Simulation summary

1. vacuum-separated Hf0.5Zr0.5O2 (001) slab containing 6 cation planes and constructed from the antipolar orthorhombic structure (space group Pbca), orientation given in the axes of a 10.0 × 5.2 × 5.1 Å cell, Hf planes alternating with Zr planes, both faces clean: LDA on r2SCAN+rVV10 geometries (remark: not checked against measurements) specific surface energy (mean of both faces) 2.02 J/m², energy measured from that of the bulk P21/c monoclinic structure 578.8 meV per cation, polymorph energy of the bulk from which the slab was cut, measured from the monoclinic (P21/c) bulk 27.2 meV per cation, absolute vacuum-level difference between the two surfaces 0.00 eV
2. unsupported (010) nanosheet comprising 6 cationic layers of m-ZrO2 (P21/c), 1 HCl(ads) per side per cell, cell area 27 Å²: LDA on r2SCAN+rVV10 geometries (remark: not checked against measurements) specific surface energy (mean of both faces, relative to the crystal and free HCl at 0 K) 0.62 J/m², E_rel w.r.t. monoclinic P21/c bulk and HCl(g) at 0 K 173.8 meV per cation, E_ads per HCl on the clean slab (negative if exothermic) -1.600 eV
3. a free-standing (001) film of 12 cation layers cut from polar orthorhombic (Pca21) HfO2, polar axis c, with 1 × (F⁻ added on the positive face and O replaced by F on the negative face) per 26 Å² cell: LDA on r2SCAN+rVV10 geometries (remark: not checked against measurements) specific surface energy (mean of both faces, relative to the crystal and free HF and H2O at 0 K) 1.25 J/m², energy with respect to the bulk monoclinic (P21/c) phase and isolated HF and H2O molecules at 0 K 219.4 meV per cation, polymorph energy of the bulk from which the slab was cut, measured from the monoclinic (P21/c) bulk 48.6 meV per cation, E_vac(P+ face) − E_vac(P− face) -0.46 eV